Formula; Symmetry; System; Theory; Remark; Result
m-ZrO₂ (space group P21/c) with substitutional La at 3.12% and Gd at 3.12% of cation sites plus charge-compensating vacancies at 1.56% of O sites; -; zero pressure, one Zr₃₀LaGdO₆₃ SQS; HSE06 on r²SCAN+rVV10 geometries; "not checked against measurements; 4f levels left out"; computed band gap (counting any defect levels) 4.93 eV
rhombohedral O₆Pb₂TiZr; R3m, rhombohedral; substitutional Ge on the Ti site; DFT (r2SCAN); -; "distance from the Ge atom to its nearest neighbour, O (charge +1) 1.90 Å; displacement of the Ge atom from the lattice site (charge +1) 0.15 Å; distance from the Ge atom to its nearest neighbour, O (charge 0) 1.89 Å; displacement of the Ge atom from the lattice site (charge 0) 0.08 Å"
cubic NTi; Fm-3m, cubic; freestanding [100]-oriented nanowire, 0.48 nm in diameter,, modeled as a periodic Ti₄N₄ cell of 8 atoms; DFT (r2SCAN); -; density of states at the Fermi level 0.392 states/(eV atom)
amorphous Ta₂O₅ surface bearing 4.7 OH groups per nm²; -; reaction SiMe3(NMe2) → SiMe3* + NMe2* (SiMe3(NMe2) = (dimethylamino)trimethylsilane), A = 1.27 nm² per cell; rev-vdW-DF2//r²SCAN+rVV10; "r2SCAN+rVV10 missed its lab check on barriers; one patch of a glass that a learned potential made; the slab has a lower form"; "activation barrier (from the adsorbed state) 0.75 eV; transition-state energy (relative to the separated reactants) -0.33 eV"
fluorinated monoclinic HfO2(-111), with 18.3 F per nm²; -; ligand transfer F* + TiCl4 → Cl* + TiFCl3, which hands Cl to a top Hf atom (originally bonded to 5 F and 3 O), 1.31 nm² cell; r²SCAN+rVV10; "not checked against measurements; the starting site has a lower form; the surface is metastable, as it has a lower form"; "adsorption energy before reaction (negative if bound) -0.70 eV; reaction energy (from the separated reactants to the adsorbed products, before desorption) -0.39 eV"
H interstitial near the amorphous Al₂O₃/amorphous InGaZnO₄ interface; -; depth of 1.7 Å in amorphous InGaZnO₄ from interface 1, 1 O neighbor(s) in charge state +1, 2 In neighbor(s) in charge state -1; DFT (r2SCAN); "one site in one model; one charge is only metastable; the glass itself may hold the carrier; its depth differs with its charge; the same calculation in HSE06 missed its lab check"; transition level above valence band of amorphous InGaZnO4 (+1/-1) 2.18 eV
amorphous In-Ga-Zn oxide (In:Ga:Zn = 1:1:2); -; "Ga atom (neighbours O at 1.78, 1.83, 1.86 and 1.90 Å; nearest metal Ga at 2.78 Å; 2.56 Å from the defect) at interstitial H (charge 0; as H on metal; nearest metals Zn at 1.7 Å, Zn at 2.0 Å, Ga at 2.6 Å, Ga at 3.3 Å and In at 3.3 Å)"; LAK on r²SCAN geometries; "a learned potential made the glass; the structure isn't a minimum in HSE06; the isotropic part lacks core polarization; this form is never the stable one in HSE06"; "isotropic ⁶⁹Ga hyperfine coupling -44.7 MHz; principal ⁶⁹Ga hyperfine value (smallest in size) -43.4 MHz; principal ⁶⁹Ga hyperfine value (middle in size) -44.3 MHz; principal ⁶⁹Ga hyperfine value (largest in size) -46.4 MHz"
(0001) face of ruthenium with atomic oxygen adsorbed in one of every four hcp hollows (2×2 periodicity); -; RuO4 adsorbed, A = 1.01 nm² per cell; optB88-vdW//r²SCAN+rVV10; "not checked against measurements; a lower, reacted state exists"; molecular adsorption energy (negative if bound) -3.16 eV
cubic diamond (C); -; interstitial Au atom; DFT (r2SCAN); the guest may have taken a host atom's site; distance from the Au atom to its nearest neighbour, C (charge +2) 1.90 Å
bond cleavage in Ta(CH₃)₃Cl₂* yielding Ta(CH₃)₃Cl* + Cl* on ε-TaN(10-11) terminated by N atoms; -; -; harmonic transition-state theory on rev-vdW-DF2; "this method missed its lab check on barriers; it probably has a faster way to split"; "log10 of the forward rate constant in s⁻¹ (200 °C) 10.4; log10 of the forward rate constant in s⁻¹ (300 °C) 10.8; log10 of the forward rate constant in s⁻¹ (400 °C) 11.1; log10 of the backward rate constant in s⁻¹ (300 °C, per site at unit coverages) -1.7; log10 of the reaction probability per collision from the gas (300 °C) 0.0"
amorphous InGaZnO4 of low density (5.53 g/cm³); -; "O atom (bonded to 2 Ga and 1 Zn; 3.32 Å from the defect) at interstitial H (charge +1; as a hydroxyl; nearest metals Ga at 2.5 Å, In at 2.7 Å, In at 2.7 Å, In at 2.8 Å and Zn at 3.1 Å)"; DFT (r2SCAN); "such values missed their lab check; a learned potential made the glass"; "quadrupole coupling C_Q of ¹⁷O -5.12 MHz; field-gradient asymmetry η 0.78"
gas-phase reaction cyclo[C(CH3)CH2CH2CH2CH2CH] → cyclo[C(CH3)CHCH2CH2CHCH] + H2; -; -; optB88-vdW//PBE0-D3(BJ); the same calculation in ωB97M-V missed its lab check on main-group barriers; activation enthalpy at 298 K (one step) 223.5 kJ/mol
second transition state in the aqueous cleavage of the Si-O bond of Si(OH)2F-OSiH3 (a cluster model of SiO2) by water (helped by ethylenediamine); -; "3 further explicit waters, etchant at 1 mol/L, associative path; at this point: Si-O breaks"; B3LYP-D4/C-PCM; -; "Si-O distance (bond to the leaving group) 2.335 Å; magnitude of the imaginary frequency 129 cm-1"
isolated neutral Rb–Nb atom pair; -; energies in the center-of-mass system, collision at zero impact parameter, lowest state found; scalar-relativistic ωB97M-V; not checked against measurements; "distance of closest approach (at 1000 eV) 0.642 Å; distance of closest approach (at 3000 eV) 0.4613 Å"
beta-N₄Si₃; -; C–C complex (C_Si–C_Si), charge +1, Cs symmetry, local vibrational mode: the 5th highest of 5, mainly a stretch of N-C, in a phonon gap; DFT (r2SCAN); may lie within the host's longitudinal optical band; "share of the mode's kinetic energy (on an N 1.55 Å from the defect's C) 0.40; share of the mode's kinetic energy (on the defect's C with the longer distance to its nearest N) 0.24; share of the mode's kinetic energy (on an N 1.52 Å from the defect's C) 0.04; share of the mode's kinetic energy (on an N 1.46 Å from the defect's C) 0.03; share of the mode's kinetic energy (on an N 1.54 Å from the defect's C) 0.03; angle of the motion from the c axis (for the defect's C with the longer distance to its nearest N) 40 degrees"
orthorhombic BaCd₂Pt; Cmcm, orthorhombic; r2SCAN-optimized geometry with lattice parameters a < c < b; r²SCAN+SOC + Boltzmann transport with a constant mean free path; not checked against measurements; "transverse orbital magnetoresistance Δρ/ρ (averaged over three axes, with field times mean free path at 100 T nm) 2.8 %; transverse orbital magnetoresistance Δρ/ρ (averaged over three axes, with field times mean free path at 1000 T nm) 75 %; longitudinal orbital magnetoresistance Δρ/ρ (averaged over three axes, with field times mean free path at 100 T nm) 1.4 %; longitudinal orbital magnetoresistance Δρ/ρ (averaged over three axes, with field times mean free path at 1000 T nm) 23 %"
reaction Si2H6* → 2 SiH3* on Si-terminated tetragonal MoSi2(112) precovered with 12.1 O per nm²; -; in-plane cell area 1.24 nm²; harmonic transition-state theory on rev-vdW-DF2; "this method missed its lab check on clean surfaces' barriers; the layer has a lower arrangement that the search missed; the surface itself rearranges; the layer rearranges into a lower form than its reference; may include a further rebuilding of the surface; only an estimate, as no saddle converged"; log10 of the reaction probability per collision from the gas (300 °C, if the layer doesn't block it) -17.4
[Ge(OH)₅]⁻ + H₂O = [Ge(OH)₆]²⁻ + H⁺ (aqueous); -; -; LC-ωPBE-D3(BJ)/SMD//B3LYP-D4 with no outer waters and a literature proton hydration energy; "the same calculation in ωB97M-V/SMD missed its lab check; the method's mean absolute error on like measurements is 4.1 log units"; pKa at 25 °C 23.0
sphalerite-structure GaN:Gd (33.3 at.% of cations); -; zero pressure, one Ga₃₂Gd₁₆N₄₈ SQS; DFT-LDA; not checked against measurements; energy relative to the wurtzite phase 60.9 meV per formula unit
low quartz (O₂Si); -; Hf–vacancy complex (Hf_Si–V_O), total spin moment of 1 μB in the +1 charge state and 0 μB in the 0 charge state; HSE06 + one-dimensional multiphonon theory; "one charge is never the lowest (negative U); such values missed their lab check badly, and real capture can be far faster"; "direct multiphonon capture cross-section at 300 K (hole capture at charge 0) 8.8e-18 cm²; direct multiphonon capture cross-section at 150 K (hole capture at charge 0) 7.1e-18 cm²; direct multiphonon capture cross-section at 450 K (hole capture at charge 0) 1.4e-17 cm²; direct multiphonon capture coefficient at 300 K (hole capture at charge 0) 5e-11 cm³/s; activation energy of the capture cross-section near 300 K (hole capture at charge 0) 0.02 eV"
PhSH adsorbed on bare W(110); -; coverage 0.88 per nm², reacted: split into C6H5S (on W) and H (on W), 1 S-H bond opened; r²SCAN+rVV10; "this method missed its lab check; other products may be lower"; reactive adsorption energy from the gas (negative if exothermic) -5.91 eV
cubic InP; F-43m, cubic; pulled along [111] under a steady isostatic pressure of 4 GPa, otherwise free to deform, stress and strain zeroed after pressurization; DFT (r2SCAN); -; strain enthalpy (at 15% tensile strain) 188.7 meV/atom
bare β-Ga2O3(010); -; "top Ga atom (originally bonded to 3 O) carrying 3 acnac (the surface has 3 H on its O atoms; acnac = 4-iminopent-2-en-2-olate), 1.37 nm² cell"; r²SCAN+rVV10; "a state may be metastable; crowded by its periodic images; the surface is metastable, as it has a lower form"; "Bader charge of the Ga atom 1.99 e; total Bader charge of the ligands -1.83 e; outward displacement of the Ga atom 2.16 Å; length of the Ga atom's shortest bond to the surface 1.96 Å; number of the Ga atom's remaining bonds to the surface 1"
gaseous Bi(OtBu); -; name: (tert-butoxo)bismuth; ωB97M-V//ωB97X-D3(BJ); -; "change in the cation's energy on relaxing from the neutral's geometry -0.15 eV; change in the anion's energy on relaxing from the neutral's geometry -0.10 eV"